First-principles data

With DFT (r2SCAN), we obtain for a Zn atom (bonded to 4 O; 2.88 Å from the defect) at an O vacancy (charge +2; the missing O was bonded to 1 In, 1 Ga and 1 Zn; nearest metals In at 2.3 Å, Zn at 2.4 Å, Ga at 2.7 Å, Zn at 2.9 Å and Zn at 3.5 Å) in low-density amorphous InGaZnO4 (4.75 g/cm³) (remark: such values missed their lab check; a learned potential made the glass; includes a lasting rearrangement of the glass; the sign means little, as η is near 1) a ⁶⁷Zn NMR quadrupolar coupling parameter C_Q of -23.5 MHz and a η (EFG) of 0.93.